Calculated properties

When Mg3ZnSe4 [I-42m, tetragonal] is calculated with GGA-PBEsol (remark: without LO-TO splitting), the highest-frequency Γ mode without LO–TO splitting is 303 1/cm.

When Ti2ZrNi4Sb4 [I-42m, tetragonal] is calculated with GGA-PBEsol, the cell volume per atom is 18.5 A^3/atom.